crystal; symmetry; theory; remark; result
Cs3Ag2Cl; P4/mmm; PBEsol; -; "isotropic shear modulus μ (Hill approximation) 7.69 GPa; aggregate Young's modulus Y (VRH) 19.05 GPa; elastic stiffness constant C11 20.14 GPa; elastic stiffness constant C12 7.03 GPa; elastic stiffness constant C13 8.09 GPa; elastic stiffness constant C33 23.29 GPa"
Hg4ZnS3Se2; R3m; PBEsol; -; "isotropic shear modulus μ (Hill approximation) 16.89 GPa; aggregate Young's modulus Y (VRH) 46.24 GPa; elastic stiffness constant C11 84.67 GPa; elastic stiffness constant C12 45.62 GPa; elastic stiffness constant C13 42.60 GPa; elastic stiffness constant C33 97.84 GPa"
Rb2CdZnBi2; P-6m2; BEEF-vdW; -; "isotropic shear modulus μ (Hill approximation) 11.06 GPa; aggregate Young's modulus Y (VRH) 27.33 GPa; elastic stiffness constant C11 46.57 GPa; elastic stiffness constant C12 17.43 GPa; elastic stiffness constant C13 5.55 GPa; elastic stiffness constant C33 21.24 GPa"
Mg2SnGeAs4; I-4; PET-MAD-S 1.6 (machine-learned potential); -; "isotropic shear modulus μ (Hill approximation) 25.11 GPa; aggregate Young's modulus Y (VRH) 65.21 GPa; elastic stiffness constant C11 78.03 GPa; elastic stiffness constant C12 42.53 GPa; elastic stiffness constant C13 43.96 GPa; elastic stiffness constant C33 69.07 GPa"
GaAl5P5As; Cm; PET-OMat-S (machine-learned potential); -; "isotropic shear modulus μ (Hill approximation) 45.90 GPa; aggregate Young's modulus Y (VRH) 115.3 GPa; VRH Poisson's ratio 0.256; calculated Vickers hardness (empirical relation) 6.930 GPa; polycrystalline P-wave velocity 7.038 km/s; transverse acoustic velocity vT in polycrystalline form 4.032 km/s"
KScC2O6; R-3; SevenNet-0 (machine-learned potential); -; "isotropic shear modulus μ (Hill approximation) 20.67 GPa; aggregate Young's modulus Y (VRH) 53.21 GPa; elastic stiffness constant C11 114.0 GPa; elastic stiffness constant C12 28.24 GPa; elastic stiffness constant C13 26.19 GPa; elastic stiffness constant C33 38.59 GPa"
Sc3In3HfSe8; R-3m; PET-OMAD-S+D3(BJ) (machine-learned potential); -; "isotropic shear modulus μ (Hill approximation) 29.79 GPa; aggregate Young's modulus Y (VRH) 72.05 GPa; elastic stiffness constant C11 84.95 GPa; elastic stiffness constant C12 18.38 GPa; elastic stiffness constant C13 22.64 GPa; elastic stiffness constant C33 74.88 GPa"
FeIr7; Fm-3m; SevenNet-0 (machine-learned potential); not the ground state; "isotropic shear modulus μ (Hill approximation) 79.62 GPa; aggregate Young's modulus Y (VRH) 222.3 GPa; elastic stiffness constant C11 430.0 GPa; elastic stiffness constant C12 320.2 GPa; elastic stiffness constant C44 102.2 GPa; VRH Poisson's ratio 0.396"
Hf3VAl2C2; P3m1; HSE06; -; "isotropic shear modulus μ (Hill approximation) 107.5 GPa; aggregate Young's modulus Y (VRH) 257.7 GPa; elastic stiffness constant C11 273.3 GPa; elastic stiffness constant C12 51.01 GPa; elastic stiffness constant C13 91.16 GPa; elastic stiffness constant C33 272.6 GPa"
CdHg3ZnS5; R3m; PBEsol; -; "isotropic shear modulus μ (Hill approximation) 17.84 GPa; aggregate Young's modulus Y (VRH) 48.87 GPa; elastic stiffness constant C11 88.04 GPa; elastic stiffness constant C12 47.52 GPa; elastic stiffness constant C13 46.94 GPa; elastic stiffness constant C33 106.7 GPa"
NiPt3Al8; Pm-3m; MACE-MPA-0 (machine-learned potential); -; "isotropic shear modulus μ (Hill approximation) 40.71 GPa; aggregate Young's modulus Y (VRH) 109.1 GPa; elastic stiffness constant C11 154.7 GPa; elastic stiffness constant C12 92.92 GPa; elastic stiffness constant C44 48.96 GPa; VRH Poisson's ratio 0.340"
PdSbAs; Pmn21; PET-OMat-S (machine-learned potential); doubtful: it relaxed to a cell whose proportions differ from the given one's by over 8%; "isotropic shear modulus μ (Hill approximation) 25.32 GPa; aggregate Young's modulus Y (VRH) 69.67 GPa; VRH Poisson's ratio 0.376; polycrystalline P-wave velocity 4.070 km/s; transverse acoustic velocity vT in polycrystalline form 1.815 km/s; ΘD (elastic) 218.1 K"
Be4SeO3; P-43m; PBEsol; -; "isotropic shear modulus μ (Hill approximation) 101.7 GPa; aggregate Young's modulus Y (VRH) 250.1 GPa; highest zone-center phonon frequency of the computed cell 935.2 cm⁻¹; E_mix (ref. BeSe and BeO, both F-43m) 416.6 meV atom⁻¹; VRH Poisson's ratio 0.229; polycrystalline P-wave velocity 8.847 km/s"
LaAg4In; Cmmm; PET-OMAD-S (machine-learned potential); -; "isotropic shear modulus μ (Hill approximation) 27.18 GPa; aggregate Young's modulus Y (VRH) 73.29 GPa; VRH Poisson's ratio 0.348; polycrystalline P-wave velocity 3.615 km/s; transverse acoustic velocity vT in polycrystalline form 1.745 km/s; ΘD (elastic) 210.9 K"
Y3ScGe4; Cm; SevenNet-0 (machine-learned potential); -; "isotropic shear modulus μ (Hill approximation) 21.73 GPa; aggregate Young's modulus Y (VRH) 59.48 GPa; highest zone-center phonon frequency of the computed cell 186.5 cm⁻¹; E_mix (ref. ScGe and YGe, both Cmcm) 13.73 meV atom⁻¹; VRH Poisson's ratio 0.369; polycrystalline P-wave velocity 4.305 km/s"
V3Mo3Au2; R32; PET-OMat-S (machine-learned potential); -; "isotropic shear modulus μ (Hill approximation) 64.16 GPa; aggregate Young's modulus Y (VRH) 174.9 GPa; elastic stiffness constant C11 296.2 GPa; elastic stiffness constant C12 172.1 GPa; elastic stiffness constant C13 175.8 GPa; elastic stiffness constant C33 279.5 GPa"